DFT results

Q: What does r²SCAN+rVV10 give for the polar orthorhombic HfO$_2$ (Pca2_1) (010) surface (polar axis c, with water at a chemical potential of -1.0 eV from a free molecule's energy at 0 K, lowest termination found) (remark: this method missed its lab check)?
A: The surface energy is 1.08 J/m².